{"compound": "O-covered Ir(111) (0.25 ML, fcc sites, 2×2)", "system": "C atom (bonded to 2 H, C and Ga; one of 3 alike) of intact adsorbed GaEt3, coverage 0.98 per nm²", "method": "r²SCAN+rVV10", "remark": "at best metastable, as a reacted form is lower", "interatomic distance between bonded C and H atoms [Å]": 1.10, "bond distance R(C–C) [Å]": 1.51, "interatomic distance between bonded C and Ga atoms [Å]": 2.00, "vertical distance above the highest heavy atom of the adsorbate-free surface [Å]": 2.4}
{"compound": "gas-phase reaction [BiI3]2 → 2 BiI3", "method": "a collision-limit estimate on PBE0-D3(BJ)", "remark": "not checked against measurements", "log10 of an upper bound on the high-pressure rate constant in s⁻¹ at 200 °C": 12.8}
{"compound": "aqueous [Ni(C5H5N)(H2O)5]²⁺", "system": "octahedral, triplet, ligand bound by 1 ring N; ligand, in any protonation state: pyridine", "method": "B3LYP-D4/C-PCM with no outer waters", "bond distance from Ni to the endocyclic N atom of the ligand [Å]": 2.059, "shortest Ni–OH2 bond length [Å]": 2.100, "greatest nickel–oxygen bond length to an aqua ligand [Å]": 2.110}
{"compound": "gas-phase adduct of ScCl3 with SiH3N(CH3)2 preceding ligand exchange to Sc(N(CH3)2)Cl2 and SiH3Cl", "system": "singlet", "method": "PBE0-D3(BJ)//ωB97X-D3(BJ)", "remark": "not checked against measurements", "298 K enthalpy referenced to the isolated reactants [kJ/mol]": -151.1}